Computed values

CCHCHCHCC adsorbed on the Ru(10$\bar{1}$5) surface by rev-vdW-DF2 => net charge of the adsorbed species by Bader analysis -1.32 e, change in work function due to adsorption of one adsorbate per 1.35 nm² -0.32 eV, highest adsorbate normal-mode frequency (harmonic approximation) 3054 cm⁻¹